Computed values

O vacancy with 2 of its neighboring O swapped for 2 N, near the a-HfO₂/a-InGaZn₄O₇ interface, 0.6 Å from interface 1 on the amorphous InGaZn₄O₇ side
functional: r2SCAN
remark: one site in one model; a nearby site is lower; a lower state of another sort isn't counted; includes a wider rearrangement of the stack; a lower structure may be missing; the defect moves or rebonds away from this site; not checked against measurements
passivation reaction energy (negative if exothermic) exchanging atoms with N2 molecules and O2 molecules (Fermi level at mid-gap of amorphous InGaZn4O7): 6.61 eV

e + MgCl(NH₂) → Cl + Mg(NH₂)+ + 2e (dissociative ionization, gas phase)
functional: B2GP-PLYP-D3(BJ)//ωB97X-D3(BJ)
remark: not checked against measurements
thermochemical threshold energy at 0 K: 11.91 eV